Computed values

MACE-MPA-0 (machine-learned potential) run on V4AgS8 in I-4m2, (001) surface, 4.8 Å film finished: surface energy = 0.18 J m-2